First-principles data

DFT (LDA) gives EuAgBi (P63/mmc) a max. atomic spin moment m_s of 6.732 μB.

PBE+U gives K2ZnVO4 (Cmc21) a max. atomic spin moment m_s of 0.980 μB.

DFT-PBE gives Y3Fe3Ga4Al4 (Immm) a max. atomic spin moment m_s of 2.290 μB.

r²SCAN+rVV10 gives Hf2TaTiO8 (Pmm2) a max. atomic spin moment m_s of 0.885 μB.